Computed values

Ni1 Pt5 [Cmmm] by r2SCAN (remark: doubtful: two programs disagree under PBEsol) → imaginary part of the refractive index at 589 nm 5.000
Mo1 O12 W3 [I4mm], [100] axis strained uniaxially by -2.4% by evGW0@r2SCAN (remark: doubtful) → imaginary part of the refractive index at 589 nm 0.033
Cd1 S1 Se1 Sn1 [P2/m], (001)-plane biaxial strain: -2.4% by PBEsol (remark: doubtful) → imaginary part of the refractive index at 589 nm 1.877
Co1 Ge1 Ti1 [P-62m], at 10 gigapascals by r2SCAN (remark: doubtful: two programs disagree under PBEsol) → imaginary part of the refractive index at 589 nm 3.517
I1 Ni1 O6 Rb1 [P312], at 6 gigapascals by PBEsol (remark: doubtful: two programs disagree under PBEsol) → imaginary part of the refractive index at 589 nm 0.764, refractive index at a wavelength of 193 nm 1.107, imaginary part of the refractive index at 193 nm 0.421
As1 In4 N2 Sb1 [P-4m2] by r2SCAN → imaginary part of the refractive index at 589 nm 0.815, refractive index at a wavelength of 193 nm 2.003, imaginary part of the refractive index at 193 nm 2.129
Cr1 O12 W3 [I4mm] by EV93 (remark: doubtful) → imaginary part of the refractive index at 589 nm 1.003
C3 Hf4 In1 [P6_3/mmc] by PBEsol (remark: doubtful: two programs disagree under PBEsol) → imaginary part of the refractive index at 589 nm 2.465